gaseous AsCl2(NHtBu)⁺, doublet, cation of: (tert-butylamino)dichloroarsine by ωB97X-D3(BJ) (remark: the ion is at best metastable) → min. As-Cl distance (centre to ligand) 2.126 Å, max. central atom-ligand distance d(As-Cl) 2.138 Å, distance between the arsenic and nitrogen atoms 1.943 Å, angle between two As–Cl bonds 100 deg, Cl-As-N bond angle (min.) 92 deg, largest angle subtended at As by Cl and N 93 deg
gaseous AsCl2(OEt)⁺, doublet, cation of: dichloro(ethoxy)arsine by ωB97X-D3(BJ) (remark: the ion is at best metastable) → min. As-Cl distance (centre to ligand) 2.074 Å, max. central atom-ligand distance d(As-Cl) 2.092 Å, distance between the arsenic and oxygen atoms 1.701 Å, angle between two As–Cl bonds 110 deg, Cl-As-O bond angle (min.) 104 deg, largest angle subtended at As by Cl and O 110 deg
gaseous AsCl2(OtBu)⁺, doublet, cation of: (tert-butoxy)dichloroarsine by ωB97X-D3(BJ) (remark: the ion is at best metastable) → min. As-Cl distance (centre to ligand) 2.078 Å, max. central atom-ligand distance d(As-Cl) 2.099 Å, distance between the arsenic and oxygen atoms 1.690 Å, angle between two As–Cl bonds 108 deg, Cl-As-O bond angle (min.) 104 deg, largest angle subtended at As by Cl and O 112 deg